Calculated properties

Calculations on CsCl-type RhIn (space group Pm-3m) (-3% biaxial strain in the (001) plane) with DFT (PBEsol) yield a computed energy band gap of 0.0 eV.

With hybrid DFT (HSE06), we obtain for Ga$_5$AuZr$_3$ (space group P$\bar{6}$2m) a computed energy band gap of 0.0 eV.

Calculations on SnWS$_2$Te$_2$ (space group C2) with DFT (PBEsol) (remark: without LO-TO splitting) yield a top zone-centre optical mode of 467 cm^-1.

With DFT (PBEsol), we obtain for KAs4O6Br (space group P6/mmm) (remark: without LO-TO splitting) a top zone-centre optical mode of 786 cm^-1.

With hybrid DFT (HSE06), we obtain for Ga2S2Te (space group Cc) a lowest q = 0 optical phonon frequency ν$_{opt}$ (minus sign if imaginary) of 55.85 cm^-1.

Calculations on La2YHf (space group Pmmm) with DFT (PBEsol) yield a B$_0$ of 44 GPa.

With DFT (r2SCAN), we obtain for Al$_2$In$_2$CaBaTe$_8$ (space group P422) (-2% biaxial strain in the (001) plane) (remark: without LO-TO splitting) a top zone-centre optical mode of 325 cm^-1.

Calculations on MnPb$_2$TeO$_6$ (space group Fm$\bar{3}$m) (on the lattice of Ba2MnTeO6) with PET-OMat-S (machine-learned potential) yield a lowest q = 0 optical phonon frequency ν$_{opt}$ (minus sign if imaginary) of -138.3 cm^-1.

Calculations on Mg$_5$S$_4$Te (space group I$\bar{4}$m2) (+1.5% biaxial strain in the (001) plane) with hybrid DFT (HSE06) yield a mean atomic volume of 25 Å3/atom.

With HSE06+D3, we obtain for InCl$_2$Br (space group C2/m) a mean atomic volume of 29 Å3/atom.

Calculations on Sb$_4$SeTe$_5$ (space group C2/m) with DFT (r2SCAN) yield an average Sb-site bond length (6 nearest neighbors) of 3.078 Å.

With HSE12s, we obtain for Ni$_2$RhTi$_3$ (space group P4/mmm) a computed energy band gap of 0.0 eV.

Calculations on Zn$_2$Ag$_2$MgSr (space group P$\bar{3}$m1) with DFT-LDA (remark: doubtful: it includes the strain energy of another functional's geometry) yield a formation enthalpy of -0.2 eV atom⁻¹.

With DFT (PBEsol), we obtain for Mo$_2$YSi$_2$C (space group P4/mmm) a lowest q = 0 optical phonon frequency ν$_{opt}$ (minus sign if imaginary) of 122.0 cm^-1, a 300 K lattice-scattering resistivity in the basal plane of 49.15 micro-ohm cm, a phonon-limited resistivity along the c axis at 300 K of 54.52 micro-ohm cm, a λ$_{ep}$ of 0.829 and a mean free path of electrons at 300 K of 3.421 nm.

With DFT (r2SCAN), we obtain for Au2GeSTe2 (space group P3m1) (on the lattice of In2GeSTe2) (remark: doubtful: a control may not isolate what it is meant to, or may not be quite as described) a D(E) averaged from about 0.2 eV below to about 0.2 eV above E$_F$ of 0.490 states/eV per atom.

With MACE-MPA-0 (machine-learned potential), we obtain for Bi$_2$Zn$_2$Ba (space group Fmmm) a mean atomic volume of 29 Å3/atom.

Calculations on In2Ga2PAs3 (space group P3m1) (+3.6% uniaxial strain along [0001]) with DFT (r2SCAN) yield a mean atomic volume of 25 Å3/atom.

With DFT-LDA, we obtain for MoYSi (space group P4/nmm) a net spin moment of 0.0 μB/atom.

Calculations on CsPSSe$_2$ (space group Immm) (+1.6% uniaxial strain along [100]) with r2SCAN+SOC yield an E$_{strained}$ − E$_{unstrained}$ of 0.644 meV atom⁻¹ and a σ (uniaxial, tension positive) of 0.364 GPa.

Calculations on Au$_3$Si (space group Pmm2) with DFT (PBEsol) yield a mass per unit volume of 15.19 g cm⁻³, a mean NN distance of 2.675 Å, an a-axis length of 3.146 Å, a b-axis lattice constant of 4.065 Å, a c lattice constant of 5.289 Å and an average Au-site bond length (12 nearest neighbors) of 2.916 Å.

Calculations on P$_2$O$_2$Se (space group I4/mmm) with DFT (PBEsol) (remark: without LO-TO splitting) yield a top zone-centre optical mode of 482 cm^-1.

Calculations on NbInO$_4$ (space group I4$_1$/a) with hybrid DFT (HSE06) yield a computed energy band gap of 3.8 eV.

Calculations on MnPtH6 (space group R-3) with TASK yield a maximum spin magnetic moment on a single atom of 4.473 μB.

With HLE17, we obtain for Sc2NiZn3 (space group R-3m) a computed energy band gap of 0.0 eV.

Calculations on SnNiPd (space group P4/nmm) with DFT (r2SCAN) yield a D(E) averaged from about 0.2 eV below to about 0.2 eV above E$_F$ of 0.254 states/eV per atom.

Calculations on Ga$_5$InPSb$_5$ (space group P3m1) (on the lattice of InGa5PAs5) with hybrid DFT (HSE06) yield a computed energy band gap of 0.0 eV.

With DFT (PBEsol), we obtain for RhZrP (space group F$\bar{4}$3m) a lowest q = 0 optical phonon frequency ν$_{opt}$ (minus sign if imaginary) of 238.7 cm^-1, a mean clamped-ion dielectric constant of 15.92, an average lattice thermal conductivity at 300 K of 19.29 W/m·K, an average lattice thermal conductivity of the isotopically pure crystal at 300 K of 19.78 W/m·K, a n$_∞$ (orientational average) of 3.990 and a Δn (n$_e$ − n$_o$) of 0.000.

With MACE-MPA-0 (machine-learned potential), we obtain for SnCoCdSe$_4$ (space group I$\bar{4}$) (remark: not the ground state) a formation enthalpy of -0.3 eV atom⁻¹.

Calculations on Cd$_3$SeTe$_2$ (space group Pmm2) with hybrid DFT (HSE06) yield a computed minimum direct band gap of 1.301 eV.

Calculations on KCsBr$_2$ (space group R$\bar{3}$m) with PET-MAD-S 1.6 (machine-learned potential) yield a lowest q = 0 optical phonon frequency ν$_{opt}$ (minus sign if imaginary) of 60.20 cm^-1.

Calculations on CdMgTe$_2$ (space group P$\bar{4}$m2) with DFT (r2SCAN) (remark: without LO-TO splitting) yield a top zone-centre optical mode of 257 cm^-1.

With DFT (r2SCAN), we obtain for Rb$_4$HClBr$_2$ (space group P2/m) (-3% uniaxial strain along [001], other dimensions held) an E$_{strained}$ − E$_{unstrained}$ of 2.528 meV atom⁻¹ and a σ (uniaxial, tension positive) of -0.749 GPa.